{"compound": "RaTaNbSe4", "space_group": "Pm, no. 6", "method": "Boltzmann equation in r2SCAN", "remark": "without scattering by electrons", "ratio of the best direction's lattice thermal conductivity to the worst's at 300 K by the Boltzmann equation in r2SCAN": 2.10, "lattice thermal conductivity in its worst direction at 300 K by the Boltzmann equation in r2SCAN [W/(m K)]": 0.65, "mean lattice thermal conductivity at 300 K by the Boltzmann equation in r2SCAN [W/(m K)]": 1.09}